{"formula": "InGaZnO4", "sg": "P2/m, #10", "case": "Zn vacancy defect (Vac_{Zn}), ordered cations, spin moment of 0 μB in the 0 charge state and 1 μB in the -1 charge state, with the 0 state in a metastable geometry", "xc": "HSE06 + one-dimensional multiphonon theory", "remark": "one charge is never the lowest (negative U); may be a broken-symmetry spin state; the carrier's state changes on the way, so the curve is extrapolated; the carrier changes its orbital on the way; from an extrapolated curve; other routes probably dominate; such values missed their lab check badly, and real capture can be far faster", "direct nonradiative multiphonon electron capture cross section at room temperature, initial charge state 0 [cm²]": 1.6e-24, "direct nonradiative multiphonon electron capture cross section at T = 450 K, initial charge state 0 [cm²]": 1.7e-23, "Cn (300 K, direct multiphonon capture, defect charge q = 0 before capture) [cm³/s]": 3.8e-17}
{"formula": "Pd2Al3", "sg": "P-3m1, #164", "case": "free-standing (11-20) slab, 0.84 nm thick,, 4-atomic-layer-thick film", "xc": "r2SCAN", "remark": "not checked against measurements", "excess energy with respect to bulk at 0 K [eV/atom]": 0.351, "(E − E_bulk)/A at 0 K (A the nominal surface area) [J/m^2]": 1.49}
{"formula": "amorphous In-Ga-Zn oxide (In:Ga:Zn = 2:3:1)", "case": "O atom (bonded to 2 In and 1 Ga at 1.87 to 2.11 Å), defect-free, quenched sample 6", "xc": "r2SCAN", "remark": "such values missed their lab check; a learned potential made the glass", "NQCC C_Q for ¹⁷O [MHz]": 4.35, "EFG asymmetry parameter η": 0.57}
{"formula": "Mo(110) (clean)", "case": "band of the C-C stretch of C bonded to two C and two Mo (mixed with the bend of CH bonded to two C and two Mo; C-C stretch of CH bonded to two C and Mo; one mode per cell) at the reacting site after the step C5H5* → C5H4* + H* (earlier: Cp is adsorbed alone), 1.1 nm² per periodic cell", "xc": "PBEsol", "remark": "such values missed their lab check in r2SCAN+rVV10; the product may have lower forms", "harm. freq. [cm^-1]": 1247}
{"formula": "4H-SiC", "sg": "P63mc", "case": "Ge on Si's site next to Si on C's site, on the hexagonal site of Si and the quasi-cubic site of C, net spin 1 μB at charge +1 and 0 μB at charge 0", "xc": "r2SCAN + one-dimensional multiphonon theory with HSE06 coupling", "remark": "the same atoms are lower as another defect; near or past the s-wave limit, so it only shows fast capture; such values missed their lab check badly, and real capture can be far faster", "hole capture cross section by direct multiphonon emission at room temperature for the defect in charge state 0 [cm²]": 1.6e-14}
{"formula": "cluster of 5 W atoms on the bare NiAl(110) surface", "case": "non-reacted adsorption configuration", "xc": "RPBE", "remark": "the same calculation in r2SCAN+rVV10 missed its lab check; rests on an intact structure that is metastable against reacting with the surface", "flat-lying to heaped or upright conversion energy [eV]": -0.56}
{"formula": "Ru(Me-amd)2(CO)2 adsorbed on Ru(10-15) precovered with 5.9 CH3 per nm²", "case": "1.69 nm² cell, Me-amd: N,N'-dimethylacetamidinate", "xc": "RPBE//rev-vdW-DF2", "remark": "the same calculation in rev-vdW-DF2 missed its lab check on clean surfaces; the layer rearranges into a higher form than its reference, and a lower one may exist; the search may have missed a lower arrangement of the layer", "ΔE_ads (negative for stable adsorption) [eV]": 3.36}
{"formula": "an O vacancy with added F near the interface of monoclinic HfO2(001) on amorphous SiO2", "case": "1.5 Å into the monoclinic HfO2 from interface 1", "xc": "HSE06", "remark": "one site in one model; a lower state of another sort isn't counted; not checked against measurements", "binding energy (positive if bound) relative to interstitial F 3.4 Å into the monoclinic HfO2 (Fermi level at the VBM of monoclinic HfO2) [eV]": 4.54, "binding energy (positive if bound) relative to interstitial F 3.4 Å into the monoclinic HfO2 (Fermi level at mid-gap of monoclinic HfO2) [eV]": 4.54}
{"formula": "amorphous phase of In-Ga-Zn-O with 2:1:1 cation stoichiometry", "case": "O atom (of a hydroxyl; neighbours In at 2.08 Å (which has 6 O), In at 2.29 Å (6 O), In at 2.51 Å (7 O); H at 0.982 Å; 0.98 Å from the defect) at interstitial H (charge +1; as a hydroxyl; nearest metals Zn at 2.5 Å, In at 2.5 Å, Ga at 2.7 Å, In at 2.7 Å and In at 2.9 Å)", "xc": "LAK ΔSCF on r2SCAN geometries", "remark": "a learned potential made the glass; includes a lasting rearrangement of the glass; without the cell's charged background, about 0.2 eV higher per unit of positive charge", "ΔEB(O 1s) with respect to the pristine-film O average [eV]": 0.87}
{"formula": "cluster of 5 Zn atoms on the bare TaC(100) surface", "case": "minimum-energy piled-up or vertical arrangement", "xc": "r2SCAN+rVV10", "shortest intracluster Zn–Zn distance [Å]": 2.49, "shortest distance to a surface C atom [Å]": 2.07, "net Bader charge of the cluster [e]": 0.44, "ms of the cluster (Hirshfeld, net) [μ_B]": 0.0, "cluster–substrate binding energy excluding the relaxation of the detached cluster (positive = bound) [eV]": 5.57}
{"formula": "amorphous oxide of In and Zn in the atomic ratio 2:1", "case": "O atom (bonded to 2 In and 1 Zn at 1.86 to 2.09 Å), quenched sample no. 7, free of defects", "xc": "HSE06 on r2SCAN geometries", "remark": "such values missed their lab check; a learned potential made the glass", "NQCC C_Q for ¹⁷O [MHz]": 4.99}
{"formula": "substitutional H on an O site in amorphous indium silicon oxide (In/Si = 14/1)", "case": "mean over sites, Fermi level at the conduction band minimum, against ½O2 and ½H2", "xc": "HSE06 (relaxed in HSE06)", "remark": "a learned potential made the glass; not checked against measurements; some of its traps are shallow in r2SCAN, and may ionise in a larger cell; at some sites another trap is over 1 eV lower", "ΔEf (charge -1) [eV]": 4.85}
{"formula": "GaSe/HfSSe van der Waals heterostructure with GaSe below and HfSSe above, AbbA CbA stacked, HfSSe sequence Se-Hf-S from the bottom", "case": "sites labeled bottom to top, uppercase for anions and lowercase for cations, strained to the same lattice parameter", "xc": "r2SCAN+rVV10", "remark": "not checked against measurements", "vacuum-aligned VBM (upper-side vacuum as zero, at 0.17 of the Γ-to-K path) [eV]": -5.935, "fraction of the VBM state localized on layer 1 from the bottom [%]": 85, "fraction of the VBM state localized on layer 2 from the bottom [%]": 15, "M-valley conduction band edge Ec relative to the vacuum level on the upper side [eV]": -4.942, "layer-projected weight of the conduction band minimum (CBM) on layer 1 from the bottom [%]": 1, "layer-projected weight of the conduction band minimum (CBM) on layer 2 from the bottom [%]": 99}
{"formula": "amorphous phase of In-Ga-Zn-O with 1:4:1 cation stoichiometry", "case": "O atom (bonded to 2 Ga and 1 Zn; to 2 Ga and 2 Zn without the defect; 3.24 Å from the defect) at interstitial H (charge -1; as a hydroxyl; nearest metals Zn at 2.7 Å, In at 2.7 Å, In at 3.1 Å, Zn at 3.2 Å and Ga at 3.3 Å)", "xc": "LAK on r2SCAN geometries", "remark": "such values missed their lab check; a learned potential made the glass; metals trap two of the electrons, and in HSE06 such forms are almost never as stable as charge +1; the sign means little, as η is near 1", "NQCC C_Q for ¹⁷O [MHz]": 4.63}
{"formula": "β-Ga2O3", "sg": "C2/m", "case": "Li on Ga's site next to a vacancy of O, charge -1, spin 1/2, on the O site with 3 Ga at a mean 1.91 Å and the Ga site with 6 O at a mean 2.00 Å, about C1 symmetry, nucleus: O with 3 Ga at 1.85 to 1.94 Å, 1.85 Å from the atom with the most spin", "xc": "r2SCAN on HSE06 geometries", "remark": "this charge is never the stable one; in a test radical the isotropic part was over 25% off the all-electron value", "isotropic hyperfine parameter a for ¹⁷O [MHz]": -46.5, "anisotropic part b of the ¹⁷O hyperfine interaction (A∥ = a_iso + 2b) [MHz]": -10.3}
{"formula": "Sn on Ga's site near the interface of amorphous Al2O3 on amorphous InGa3Zn2O8", "case": "1.1 Å into the amorphous InGa3Zn2O8 from interface 1, at a site bonded to 4 O", "xc": "TASK", "remark": "one site in one model; shallow levels aren't counted", "stable defect charge from VBM to CBM of amorphous InGa3Zn2O8 [e]": 1}